compound	system	functional	remark	result
a-InGaZnO (In:Ga:Zn = 2:1:2)	O atom (bonded to 2 In and 1 Ga; 3.53 Å from the defect) at two interstitial H from a split H2 (charge 0; as one H on metal and a hydroxyl; the metals nearest to either H are In at 1.9 Å, Zn at 2.4 Å, Zn at 2.4 Å, Zn at 2.5 Å and Zn at 2.5 Å)	DFT-r2SCAN	such values missed their lab check; a learned potential made the glass	¹⁷O quadrupolar coupling constant C_Q 5.89 MHz; quadrupolar asymmetry 0.03
a-InGaZnO4	O atom (bonded to 3 In and 1 Ga; 3.61 Å from the defect) at an O vacancy with one H 2.3 Å away (charge -1; as H on metal; the missing O was bonded to 3 In and 1 Ga; the metals nearest to the vacant site are In at 1.9 Å, In at 1.9 Å, Ga at 2.1 Å, In at 2.6 Å and Ga at 3.6 Å)	LAK on r²SCAN geometries	such values missed their lab check; a learned potential made the glass; it may ionize in a larger cell; metals trap two of the electrons, and in HSE06 such forms are almost never as stable as charge +1	¹⁷O quadrupolar coupling constant C_Q -2.40 MHz